Ru3Ir2ZnSi4 (space group P4/mmm) was studied in r2SCAN, where its theoretical band gap equals 0.0 eV.
PdPt2Ti (space group P4/mmm, no. 123) was studied in r2SCAN, where its volume equals 15 Å³ per atom.
HP31Si8Sn8Zn16 (space group P1, no. 1) was studied in r2SCAN, where its theoretical band gap equals 1.3 eV.
the (100) gamma-Mg2O4Si surface was studied in r2SCAN, where its ionization potential equals 7.7 eV.
Ba2GaRhSe5 (space group P-1, no. 2) was studied in r2SCAN, where its bulk modulus equals 34 GPa.
MoO28Si8Y7 (space group P1, no. 1) was studied in HSEsol, where its volume equals 12 Å³ per atom.
Be2CuInTe4 (space group I-4, no. 82) was studied in HSE06, where its theoretical band gap equals 1.7 eV.
Within r2SCAN+rVV10, CsF2NbO5W (space group P1, no. 1) is found to have an energy of formation of -2.8 eV per atom.
Within r2SCAN, AgClIr2P2 (space group P4mm, no. 99) is found to have a volume of 23 Å³ per atom.
CaO8S2Sr (space group P-1, no. 2) was studied in HSE06, where its theoretical least direct gap equals 7.99 eV, its density equals 3.45 g/cm³ and its energy above competing phases equals 20 meV/atom.
PbMg2O4 (space group Imma) was studied in r2SCAN, where its volume equals 12 Å³ per atom.
calcite-type CO3Zn was studied in a fit to the RPA's screening (on r2SCAN's bands), where its inverse range of the screening equals 1.51 Å⁻¹.
Ca6O8Sn (space group Cmmm, no. 65) was studied in HSE06 (on a learned potential's structures, which DFT didn't relax again where its forces were small, with any size correction from that potential's own relaxations, and in HSE06's lattice), where its migration barrier for interstitial Cu along the easiest path, by HSE06 equals 3.78 eV.
Within r2SCAN, N3TbW (space group Iba2, no. 45) (remark: 4f moments left out) is found to have a net moment of 0.0 μB per atom.
LaLi3Sb2 (space group P-3m1, no. 164) (element: Sb) was studied in r2SCAN, where its range of the isomer shifts of ¹²¹Sb's sites equals 0.00 mm/s and its quadrupole coupling of ¹²¹Sb equals 0.57 mm/s.
Within r2SCAN, the (121) DyLaO3 surface (space group Pnma, no. 62) is found to have a surface energy of 1.1 J/m².
Cs3Ge4K3O (space group P6_3mc, no. 186) was studied in HSE06, where its theoretical band gap equals 1.7 eV.
LaPt (space group I4_1/amd, no. 141) was studied in r2SCAN, where its net moment equals 0.0 μB per atom.
Ga2MgN8Sb2Zn3 (space group P1, no. 1) was studied in r2SCAN+rVV10, where its volume equals 12 Å³ per atom.
GeSiO4 (space group C2) was studied in r2SCAN, where its theoretical band gap equals 4.8 eV.
Within r2SCAN, Ir3O7 (space group P4_2/mnm, no. 136) is found to have a volume of 11 Å³ per atom.
Within r2SCAN, As14Hf13Sc (space group P6_3, no. 173) is found to have an energy of formation of -1.2 eV per atom.
Within r2SCAN, C14 Co3SiW2 is found to have a spin polarisation of the current, negative for the minority spin of 17 %, a lowest plasma frequency of any direction of 2.66 eV, a highest plasma frequency of any direction of 3.32 eV, a resistivity times mean free path of 14.0 10⁻¹⁶ Ω m², a resistivity times mean free path, along the best axis of 11.4 10⁻¹⁶ Ω m² and a resistivity times mean free path, along the worst axis of 15.9 10⁻¹⁶ Ω m².
Within r2SCAN, K3O12P3Yb2 (space group Ia-3d, no. 230) is found to have a shear modulus of 51 GPa and a Young's modulus of 130 GPa.
The (101) surface of ScRhV2O8 (space group C2/m) (on: cation) was studied in r2SCAN+U, where its adsorption energy of H2O on a metal or metalloid ion equals -1.79 eV, its adsorption energy of NH3 on a metal or metalloid ion equals -2.39 eV and its adsorption energy of H2O on a metal or metalloid ion less that of NH3 equals 0.60 eV.
Within r2SCAN, the (201) surface of Ti3N4 (space group Cmmm) is found to have a surface energy of 0.9 J/m².
Within r2SCAN, Bi2Ca7O6Si (space group Ccce, no. 68) is found to have a density of 4.58 g/cm³, an energy above competing phases of 80 meV/atom and a cohesive energy of 5.09 eV/atom.
Al9Ce2Ir3 (space group Cmcm, no. 63) was studied in r2SCAN, where its volume equals 17 Å³ per atom.
CuGeZr (space group Pnma, no. 62) was studied in PBEsol, where its mean energy of a set of vacancies equals 1.89 eV.
Al6B24BaW24 (space group P-42m, no. 111) was studied in r2SCAN, where its volume equals 12 Å³ per atom.
Within r2SCAN+rVV10, the (01-11) As2MoTe2 surface (space group P3m1, no. 156) (remark: may be polar) is found to have a surface energy of 0.8 J/m².
Within r2SCAN+rVV10, Th3P4-type As4Th3 is found to have a mean surface energy of the equilibrium shape of 1.38 J/m², a flatness of the equilibrium shape of 1, an elongation of the equilibrium shape of 1, a sphericity of the equilibrium shape of 0.98 and a formation energy of a 5 nm particle of -1.303 eV per atom.